Calculated properties

Task: estimate the r²SCAN+rVV10 result for C$_{10}$H$_{10}$Br$_2$Cl$_4$CoN$_2$ in P$\bar{1}$, No. 2.
Answer: ΔE to next VB (same spin) 0.00 eV and ΔE to VB top of opposite spin 0.97 eV

Q: What does hybrid DFT (HSE06) give for TbLa$_2$Tl$_3$S$_6$ in C2/m, No. 12 (remark: 4f levels left out)?
A: The calculated smallest direct band-gap energy E$_g$,dir is 2.73 eV, the calculated energy gap including spin-orbit interaction is 2.32 eV and the calculated minimum direct band gap with spin-orbit coupling is 2.65 eV.